Calculated properties

| crystal | symmetry | system | method | remark | result | experiment |
|---|---|---|---|---|---|---|
| Hf4Co7Ge6 | Im-3m | - | PBE | - | density of states within about 0.4 eV of the Fermi energy 0.459 states/eV per atom | - |
| Pb6C5Ge | P3m1 | - | r²SCAN+rVV10 | - | density of states within about 0.4 eV of the Fermi energy 0.200 states/eV per atom | - |
| InGaP2 | P-4m2 | - | LDA | - | heat of formation -0.30 eV per atom | - |
| W6MoN7 | P-6m2 | (11-20) in-plane biaxial strain of +1% | PBE | - | density of states within about 0.4 eV of the Fermi energy 0.523 states/eV per atom | - |
| Ba3LaTa3O12 | R3m | - | PBEsol | - | volume per atom 13.8 Å3/atom | - |
| In3GaSe4 | P3m1 | - | PBEsol+D3(BJ) | doubtful: the gap is so narrow that the bands may be inverted | electron effective mass m* 0.06 m_e | - |
| WHfS4 | P-6m2 | -1.6% biaxial strain in the (0001) plane | rev-vdW-DF2 | - | length of lattice vector a 3.283 Å; lattice constant c 12.37 Å; crystal density 7.056 g/cm³; mean NN distance 2.471 Å; shortest W nearest-neighbour distance 2.441 Å; longest W bond length in the first coordination shell 2.441 Å | - |
| Pb3C2Ge | I-4m2 | - | PET-MAD-S 1.6 (machine-learned potential) | without LO-TO splitting | maximum zone-center phonon frequency (no LO-TO splitting) 457 cm-1 | - |
| MgTe3 | P-421m | - | PBEsol | - | length of lattice vector a 7.771 Å; lattice constant c 4.341 Å; crystal density 5.157 g/cm³; mean NN distance 2.855 Å; shortest Mg nearest-neighbour distance 2.856 Å; longest Mg bond length in the first coordination shell 2.856 Å | - |
| LaLuAl2O6 | R32 | under uniaxial strain of +2% in the [0001] direction | MACE-MPA-0+D3(BJ) (machine-learned potential) | - | volume per atom 10.6 Å3/atom | - |
| silicon(IV) oxide | C2/c | (010) in-plane biaxial strain of +0.8% | AM05 | - | computed electronic band gap 5.70 eV | unstrained SiO2 (amorphous): band gap = 8.9 eV (approximate) |
| Cd3Mg4O7 | Imm2 | - | r2SCAN | - | heat of formation -2.15 eV per atom | - |
| LiBiO2 | P4mm | - | PBE+D3(BJ) | - | length of lattice vector a 3.939 Å; lattice constant c 3.552 Å; crystal density 7.469 g/cm³; mean NN distance 2.052 Å; shortest Li nearest-neighbour distance 1.989 Å; longest Li bond length in the first coordination shell 1.989 Å | - |
| PbAs2CSe5 | P3m1 | - | rev-vdW-DF2 | - | heat of formation 0.34 eV per atom | - |
| LaPtIn | P-62m | - | PET-MAD-S 1.6 (machine-learned potential) | - | heat of formation -1.11 eV per atom | - |
| calcite-type scandium orthoborate | - | (0001) in-plane biaxial strain of +1.2% | PBE | - | computed electronic band gap 4.10 eV | - |
| RbBe2BO3F2 | R32 | -3.6% biaxial strain in (0001), no Poisson relaxation | PBEsol | - | mean NN distance 1.586 Å; shortest F nearest-neighbour distance 1.530 Å; longest F bond length in the first coordination shell 1.530 Å | - |
| K2BaSi4 | Ima2 | (001) in-plane biaxial strain of +0.75% | CHGNet 0.3.0 (machine-learned potential) | doubtful: it relaxed to a cell whose proportions differ from the given one's by over 8% | volume per atom 30.7 Å3/atom | - |
| La2ZnNbO6 | P4/mmm | - | PBEsol | - | heat of formation -2.74 eV per atom | - |
| Sc2InN3 | P-3m1 | - | PET-MAD-S 1.6 (machine-learned potential) | - | volume per atom 11.7 Å3/atom | - |
| Rb2Cd3NiF10 | P-1 | - | PBE+U | - | computed lowest unoccupied minus highest occupied band energy on the Brillouin-zone sampling grid (can exceed the band gap, 0 if smaller than 0.1 eV) 2.92 eV | - |
| HfSi2C3 | P3m1 | - | revPBE | - | computed electronic band gap 0.60 eV | - |
| β-stannous selenide | - | - | LDA | - | heat of formation -0.38 eV per atom | formation enthalpy = -94.5 kJ/mol (β, 298 K) |
| SrAuAs | P63/mmc | +3% biaxial strain in (10-10), no Poisson relaxation | PBE | - | frequency of the lowest Γ-point optical mode (negative values denote imaginary frequencies) 40.20 cm-1 | - |